Within r2SCAN, PtDySi [Pnma] is found to have a room-temperature resistivity of 34.6 micro-ohm cm.
Within r2SCAN with the coupling to phonons, YZr4Ru5 [P4/mmm] is found to have an electronic heat capacity coefficient calculated with r2SCAN, after any correction for spin-orbit interaction of 6.77 mJ/(mol K²).
Within r2SCAN+U, the (110) face of inverse trirutile WCr2O6 is found to have an IP of 6.78 eV.
Within HSE06, Be4NaP3 [R-3m] is found to have a calculated band gap of 1.35 eV.
zinc-blende AlAs [F-43m] (temperature: 600) was studied in r2SCAN, where its lattice thermal conductivity along the most conductive direction at 600 K (BTE, r2SCAN) equals 40.67 W/(m K), its κL (avg., isotopically pure, 600 K, r2SCAN-BTE) equals 40.67 W/(m K), its four-phonon scattering fraction for heat-carrying modes at 600 K from the Boltzmann transport equation with r2SCAN equals 29.0 %, its MFP below which phonons contribute 50% of κ_lat at 600 K (r²SCAN, BTE) equals 156.5 nm, its κph,a (600 K, r2SCAN BTE) equals 40.67 W/(m K) and its lattice thermal cond. κ_latt ∥ b (T = 600 K, r2SCAN, Boltzmann eq.) equals 40.67 W/(m K).
SnSr4N4 [P2_1/c] (temperature: 300) was studied in HSE06, where its c-axis κl at T = 300 K obtained by solving the BTE at the HSE06 level equals 2.18 W/(m K).
Within r2SCAN with independent particles and HSE06's gap, at 589 nm, HgTeO3 [P-1] (gap: HSE06, wavelength: 589, thickness: 500) is found to have a refractive index n at 589 nm (below the direct band gap) of 2.21 and a Δn at 589 nm (for hν < direct Eg) of 0.048.
ZnHf2C [Cmcm] was studied in r2SCAN, where its average volume per atom equals 15.6 Å³/atom.
Within HSE06, Ca2CuP2O8 [C2/m] (remark: relaxed again into space group P-1, with a line 84% as strong at 1051 cm⁻¹) is found to have a strongest IR-active phonon frequency from the HSE06 hybrid functional of 1005 cm^-1.
Within r2SCAN, ScNiCu [Pnma] (spin-orbit: if heavy) is found to have an ω_log (r2SCAN, with any SOC correction) of 15.7 meV and a λ⟨ω²⟩ (r2SCAN, with any SOC correction) of 118 meV².
Within HSE06, ilmenite SnZnO3 is found to have a κph at 300 K along the most thermally conductive direction, from the BTE at the HSE06 level of 6.88 W/(m K).
The (113) surface of Ti2GaGe3 [Amm2] was studied in r2SCAN, where its specific surface energy equals 1.34 J m-2.